DFT results

Task: estimate the Hartree-Fock result for AgMnInS3 (space group P1) (-1% biaxial strain in the (001) plane).
Answer: largest spin moment on one atom 4.771 μB, energy relative to the unstrained cell 1.415 meV/atom and mean in-plane stress, positive in tension -0.824 GPa

Task: estimate the LDA result for LiCd2GaSe4 (space group I-4).
Answer: theoretical smallest direct gap 1.092 eV